Calculated properties

Compound	Space group	System	Method	Work function [eV]
ordered Zr0.75Ti0.25Se0.5Te1.5	No. 10	freestanding sheet, 1 monolayer	rev-vdW-DF2	5.10